Computed values

monoclinic ZrO2 (space group P21/c), Sc on Zr's site next to Ta on Zr's site, charge -1, spin 1/2, about C1 symmetry, nucleus: Ta with 7 O at 2.02 to 2.24 Å, part of the defect and with the most spin
functional: DFT-HSE06
remark: transition-metal guests' couplings missed their lab check; the orbital term is left out, and may be large; the isotropic part lacks core polarization; in a test radical the isotropic part was over 25% off the all-electron value
A_dip(¹⁸¹Ta) (A∥ = A_iso + 2A_dip): 69.3 MHz